According to r2SCAN, a tellurium-on-antimony substitution in indium antimonide in P3m1 (1 in 18) has a lattice parameter a of 4.666 Å, a unit-cell edge length c of 7.564 Å, a mean dopant–neighbour distance over the 4 closest atoms of 2.960 Å and a relative change in volume per atom of 1.276 %.